PBEsol gives Ta<sub>4</sub>VCN<sub>4</sub> (space group #156) a calculated E<sub>gap</sub> of 0.00 eV.
HSE06 predicts that open-framework Si (Si24) (space group #63) (-0.5% equibiaxial strain in (010)) has a calculated E<sub>gap</sub> of 1.03 eV. Measurements on unstrained Si (open-framework Si24, Cmcm) find a band gap of 1.3 eV (quasidirect).
HSE06 predicts that K<sub>6</sub>O<sub>2</sub>Te (space group #162) (lattice fixed to that of K<sub>6</sub>O<sub>2</sub>Se) has a calculated lowest direct bandgap of 2.085 eV.
LDA gives TiTaSi (space group #129) a mean atomic volume of 15.9 A^3/atom.